Zr2Ni2GeSb (space group I-42d) by MACE-MPA-0 (machine-learned potential) => bulk elastic modulus 154 GPa
C6H6N2OS2 (space group P21) by LDA => calculated E_g 1.78 eV